According to harmonic transition-state theory on r2SCAN+rVV10//rev-vdW-DF2, the reaction Ru(CH2CHCHCH2)(PhEt)* → Ru(PhEt)* + CH2CHCHCH2* on Ru(0001) precovered with 0.6 PhEt per nm² (1.59 nm² cell, PhEt: ethylbenzene) (remark: the same calculation in rev-vdW-DF2 missed its lab check on clean surfaces' barriers; DFT didn't follow the whole path; may be too fast, as any rise to the separated fragments isn't counted) has a log10 of the forward rate constant in s⁻¹ at 200 °C of 8.9, a log10 of the forward rate constant in s⁻¹ at 300 °C of 9.8, a log10 of the forward rate constant in s⁻¹ at 400 °C of 10.4 and a log10(s$_r$) at 300 °C, with s$_r$ the reactive sticking coefficient without blocking by the layer of 0.0.
At the harmonic transition-state theory on rev-vdW-DF2 level, the step N$_2$H$_4$* + Br* → NH$_2$NH* + HBr* on Mo(110) with a preadsorbed Br coverage of 5.3 nm⁻² (1.12 nm² surface supercell) (remark: this method missed its lab check on clean surfaces' barriers; the layer rearranges into a higher form than its reference, and a lower one may exist; a lower minimum lies just before the saddle) shows a lg(k$_f$/s⁻¹) at 200 °C, site-normalised, unit coverages of -3.8, a lg(k$_f$/s⁻¹) at 300 °C, site-normalised, unit coverages of -0.8 and a lg(k$_f$/s⁻¹) at 400 °C, site-normalised, unit coverages of 1.3.